DFT results

Crystal & Case & Method & Work function φ [eV] \\
\hline
MgGe$_{12}$ & sheet & DFT (LDA) & 4.66 \\
ReMo$_2$WS$_8$ & sheet, +2% uniaxial strain along the shortest lattice vector & DFT-r2SCAN & 4.28 \\